crystal & case & method & remark & quadrupole coupling C_Q of ⁷¹Ga [MHz] \\
\hline
am-Ga₂O₃ & Ga atom (bonded to 5 O; 3.48 Å from the defect) at an O vacancy holding one H (charge +1; as H on metal; the missing O was bonded to 3 Ga; nearest metals Ga at 1.7 Å, Ga at 1.9 Å, Ga at 2.5 Å, Ga at 3.1 Å and Ga at 3.5 Å) & HSE06 on r2SCAN geometries & such values missed their lab check; a learned potential made the glass & -15.2 \\